Relaxed structures from a DFT study of NiCl adsorbed on Ni-terminated δ-Ni2Si(100) (axes b < a < c) precovered with 5.7 Cl per nm²

They can include metastable forms and reference structures, such as a clean host or a free molecule. Learned potentials proposed many of the starting structures, and made any amorphous part.

A slab (Cl7Ni49Si24), relaxed in rev-vdW-DF2 with the first 32 atoms held:
80
Lattice="10.2355 0 0 -0.551 10.2207 0 0 0 22.5" pbc="T T F"
Ni 0.311 1.679 6
Ni 7.85 4.234 6
Ni 5.154 6.789 6
Ni 2.457 9.344 6
Ni 4.737 0.949 6.646
Ni 2.041 3.504 6.646
Ni 9.58 6.059 6.646
Ni 6.883 8.614 6.646
Si 9.008 0.055 6.872
Si 6.311 2.61 6.872
Si 3.615 5.165 6.872
Si 0.918 7.72 6.872
Si 2.542 1.332 7.232
Si -0.155 3.887 7.232
Si 7.384 6.443 7.232
Si 4.687 8.998 7.232
Ni 8.507 2.226 7.459
Ni 5.81 4.782 7.459
Ni 3.114 7.337 7.459
Ni 0.417 9.892 7.459
Ni 6.777 0.401 8.104
Ni 4.081 2.956 8.104
Ni 1.384 5.511 8.104
Ni 8.923 8.067 8.104
Ni 0.762 2.154 8.508
Ni 8.3 4.709 8.508
Ni 5.604 7.264 8.508
Ni 2.907 9.819 8.508
Ni 9.268 0.329 9.154
Ni 6.571 2.884 9.154
Ni 3.874 5.439 9.154
Ni 1.178 7.994 9.154
Si 4.988 1.212 9.294
Si 2.303 3.766 9.308
Si 9.828 6.326 9.269
Si 7.128 8.883 9.293
Si 6.051 5.056 9.746
Si 8.767 2.484 9.761
Si 3.355 7.593 9.784
Si 0.674 10.161 9.765
Ni 2.796 1.598 9.921
Ni 0.101 4.148 9.87
Ni 7.622 6.708 9.909
Ni 4.932 9.256 9.915
Ni 9.339 8.536 10.525
Ni 7.217 0.875 10.571
Ni 4.536 3.429 10.587
Ni 1.83 5.931 10.591
Ni 7.81 4.209 10.997
Ni 0.346 1.702 11.081
Ni 5.176 6.792 11.082
Ni 2.485 9.381 11.09
Ni 4.732 0.94 11.54
Ni 9.556 6.046 11.484
Ni 6.836 8.63 11.547
Ni 2.071 3.484 11.57
Si 8.965 0.035 11.929
Si 6.286 2.579 11.943
Si 0.87 7.684 11.872
Si 3.617 5.116 11.974
Si -0.122 3.864 12.147
Si 7.359 6.484 12.231
Si 2.53 1.296 12.286
Si 4.634 8.974 12.272
Ni 3.058 7.286 12.368
Ni 0.38 9.852 12.387
Ni 8.504 2.243 12.45
Ni 5.854 4.772 12.512
Ni 8.907 8.069 12.927
Ni 6.808 0.464 13.028
Ni 4.16 2.983 13.053
Ni 1.255 5.542 13.088
Ni 8.378 4.757 13.363
Cl 5.021 9.381 14.427
Cl 2.884 1.715 14.451
Cl 2.687 6.705 14.49
Cl -0.219 9.161 14.504
Cl 8.039 1.681 14.561
Cl 5.404 4.203 14.616
Cl -0.212 5.001 14.818

A slab (Cl7Ni49Si24), relaxed in rev-vdW-DF2 with the first 32 atoms held:
80
Lattice="10.2355 0 0 -0.551 10.2207 0 0 0 22.5" pbc="T T F"
Ni 0.311 1.679 6
Ni 7.85 4.234 6
Ni 5.154 6.789 6
Ni 2.457 9.344 6
Ni 4.737 0.949 6.646
Ni 2.041 3.504 6.646
Ni 9.58 6.059 6.646
Ni 6.883 8.614 6.646
Si 9.008 0.055 6.872
Si 6.311 2.61 6.872
Si 3.615 5.165 6.872
Si 0.918 7.72 6.872
Si 2.542 1.332 7.232
Si -0.155 3.887 7.232
Si 7.384 6.443 7.232
Si 4.687 8.998 7.232
Ni 8.507 2.226 7.459
Ni 5.81 4.782 7.459
Ni 3.114 7.337 7.459
Ni 0.417 9.892 7.459
Ni 6.777 0.401 8.104
Ni 4.081 2.956 8.104
Ni 1.384 5.511 8.104
Ni 8.923 8.067 8.104
Ni 0.762 2.154 8.508
Ni 8.3 4.709 8.508
Ni 5.604 7.264 8.508
Ni 2.907 9.819 8.508
Ni 9.268 0.329 9.154
Ni 6.571 2.884 9.154
Ni 3.874 5.439 9.154
Ni 1.178 7.994 9.154
Si 2.289 3.766 9.215
Si 4.999 1.209 9.313
Si 9.825 6.334 9.312
Si 7.132 8.877 9.297
Si 8.745 2.502 9.751
Si 6.062 5.046 9.773
Si 3.364 7.603 9.773
Si 0.68 10.145 9.751
Ni 2.8 1.589 9.872
Ni 0.087 4.159 9.872
Ni 7.636 6.705 9.922
Ni 4.936 9.264 9.923
Ni 7.231 0.863 10.582
Ni 4.542 3.374 10.583
Ni 1.777 5.995 10.583
Ni 9.36 8.545 10.582
Ni 0.271 1.636 10.989
Ni 7.894 4.277 11.083
Ni 5.195 6.833 11.091
Ni 2.497 9.39 11.084
Ni 2.016 3.478 11.4
Ni 6.881 8.611 11.546
Ni 4.771 0.966 11.592
Ni 9.595 6.094 11.592
Si 3.597 5.147 11.809
Si 8.982 0.027 11.946
Si 6.343 2.585 11.928
Si 0.892 7.75 11.93
Si 2.574 1.314 12.155
Si -0.175 3.919 12.155
Si 7.362 6.431 12.279
Si 4.677 8.975 12.279
Ni 5.77 4.739 12.375
Ni 3.073 7.295 12.376
Ni 8.552 2.222 12.485
Ni 0.41 9.937 12.487
Ni 6.865 0.443 13.051
Ni 3.812 3.105 13.071
Ni 1.547 5.253 13.072
Ni 8.96 8.156 13.052
Ni 0.844 2.242 13.341
Cl 7.76 6.811 14.444
Cl 5.043 9.386 14.444
Cl 5.399 3.974 14.46
Cl 2.33 6.884 14.461
Cl 8.107 1.679 14.598
Cl -0.108 9.463 14.6
Cl 2.021 3.482 14.733

A slab (Cl7Ni49Si24), relaxed in rev-vdW-DF2 with the first 32 atoms held:
80
Lattice="10.2355 0 0 -0.551 10.2207 0 0 0 22.5" pbc="T T F"
Ni 0.311 1.679 6
Ni 7.85 4.234 6
Ni 5.154 6.789 6
Ni 2.457 9.344 6
Ni 4.737 0.949 6.646
Ni 2.041 3.504 6.646
Ni 9.58 6.059 6.646
Ni 6.883 8.614 6.646
Si 9.008 0.055 6.872
Si 6.311 2.61 6.872
Si 3.615 5.165 6.872
Si 0.918 7.72 6.872
Si 2.542 1.332 7.232
Si -0.155 3.887 7.232
Si 7.384 6.443 7.232
Si 4.687 8.998 7.232
Ni 8.507 2.226 7.459
Ni 5.81 4.782 7.459
Ni 3.114 7.337 7.459
Ni 0.417 9.892 7.459
Ni 6.777 0.401 8.104
Ni 4.081 2.956 8.104
Ni 1.384 5.511 8.104
Ni 8.923 8.067 8.104
Ni 0.762 2.154 8.508
Ni 8.3 4.709 8.508
Ni 5.604 7.264 8.508
Ni 2.907 9.819 8.508
Ni 9.268 0.329 9.154
Ni 6.571 2.884 9.154
Ni 3.874 5.439 9.154
Ni 1.178 7.994 9.154
Si 4.985 1.215 9.292
Si 2.3 3.767 9.292
Si 9.835 6.327 9.278
Si 7.133 8.886 9.297
Si 8.767 2.492 9.736
Si 6.06 5.042 9.758
Si 3.367 7.597 9.773
Si 0.651 10.156 9.782
Ni 2.783 1.593 9.913
Ni 0.101 4.15 9.885
Ni 7.629 6.703 9.881
Ni 4.935 9.258 9.903
Ni 7.217 0.88 10.544
Ni 4.524 3.429 10.578
Ni 1.846 5.957 10.592
Ni 9.332 8.523 10.573
Ni 7.829 4.18 11.048
Ni 0.29 1.711 11.109
Ni 5.166 6.774 11.076
Ni 2.46 9.35 11.062
Ni 4.675 0.935 11.531
Ni 2.052 3.476 11.539
Ni 9.583 6.047 11.501
Ni 6.857 8.586 11.545
Si 0.892 7.672 11.904
Si 8.927 0.035 11.954
Si 6.253 2.542 11.954
Si 3.603 5.116 11.978
Si -0.134 3.837 12.178
Si 7.346 6.428 12.174
Si 4.665 8.999 12.217
Si 2.482 1.281 12.272
Ni 3.101 7.318 12.449
Ni 0.35 9.835 12.362
Ni 8.453 2.232 12.534
Ni 5.826 4.74 12.473
Ni 6.726 0.396 12.94
Ni 4.122 2.951 13.032
Ni 8.9 8.03 13.042
Ni 1.381 5.495 13.057
Ni 8.478 4.854 13.43
Cl 2.844 1.67 14.428
Cl 2.573 6.822 14.546
Cl -0.097 9.317 14.495
Cl 7.81 1.43 14.576
Cl 5.211 4.242 14.584
Cl 0.155 4.36 14.656
Cl 7.877 6.742 14.651
